Computed values

Mg3ZnTe4 (P-43m, no. 215), +1.5% biaxial strain in the (111) plane
functional: HISS
calculated band gap: 2.94 eV

Ba2NF (R-3m, no. 166), at 8 GPa
functional: r²SCAN+D4
lowest optical phonon at the zone centre (negative if imaginary): 77.05 cm⁻¹

Rb2AgAuTe2 (P-6m2, no. 187)
functional: N12
lowest optical phonon at the zone centre (negative if imaginary): 37.40 cm⁻¹

ZrPtO4 (I4_1md, no. 109)
functional: DFT (r2SCAN)
mean electron effective mass: 1.17 m_e

YCuAl2 (Cmcm, no. 63)
functional: DFT (PBEsol)
phonon-limited resistivity at 300 K: 34.7 μΩ cm

Hf2NbN3 (Immm, no. 71)
functional: PBEsol+DMFT
calculated band gap: 0.00 eV

Ba2AuSb (Fm-3m)
functional: vdW-DF3-opt1
calculated smallest direct gap: 0.916 eV

CsNaHgSe2 (I-4m2, no. 119)
functional: WC
elastic Debye temperature: 154.8 K